Computed values

DFT-PBEsol predicts that orthorhombic TiInSn (No. 63) (on the lattice of ZrInSn) has a density of states within about 0.2 eV of the Fermi level of 0.696 states/eV per atom.
r2SCAN+SOC gives cubic WCo (No. 221) (remark: not the ground state) a density of states within about 0.2 eV of the Fermi level of 0.676 states/eV per atom, a largest spin moment on one atom of 1.797 μB and a largest orbital moment on one atom, in size of 0.106 μB.
r2SCAN+D3(BJ) predicts that monoclinic AgAuS (No. 11) has a computed band gap of 0.5 eV.
DFT-PBEsol predicts that trigonal CsAgPtF$_6$ (No. 149) has a formation energy of -1.7 eV per atom.
As measured, Ni2MnGa (Fm-3m) has a saturation moment per atom of 1.05 μB. WC predicts that cubic Ni$_2$MnGa (No. 225) has a magnetic moment of 1.0 μB per atom.
DFT-PBEsol predicts that orthorhombic Zr$_2$MnCu (No. 71) (+3% biaxial strain in the (001) plane, other dimensions held) has a density of states within about 0.4 eV of the Fermi level of 0.969 states/eV per atom, an energy relative to the unstrained cell of 26.73 meV/atom and a mean in-plane stress, positive in tension of 8.550 GPa.
DFT-HSE06 predicts that hexagonal Ti$_2$ZrC (No. 194) has a formation energy of -0.5 eV per atom.
DFT-r2SCAN predicts that monoclinic MgTaO$_2$ (No. 12) has a mean distance from the Mg site to its 6 nearest neighbours of 2.038 Å.
DFT-HSE06 gives Mo3Pt5 (Pmm2) a density of states within about 0.2 eV of the Fermi level of 0.614 states/eV per atom.
DFT-PBEsol predicts that tetragonal InAl$_3$As$_4$ (No. 139) has a lattice constant a of 5.362 Å, a lattice constant c of 10.78 Å, a density of 5.310 g/cm³ and a mean distance to the nearest neighbour of 2.637 Å.
rVV10 predicts that monoclinic In$_2$Al$_5$GaTe$_4$S$_4$ (No. 8) (+3.6% biaxial strain in the (100) plane) has an energy relative to the unstrained cell of 16.14 meV/atom and a mean in-plane stress, positive in tension of 2.381 GPa.
DFT-HSE06 predicts that Ge6SnSi3C6 (Pm) (+2% biaxial strain in the (001) plane, other dimensions held) has a computed smallest direct gap of 0.819 eV and a mean in-plane stress, positive in tension of 7.248 GPa.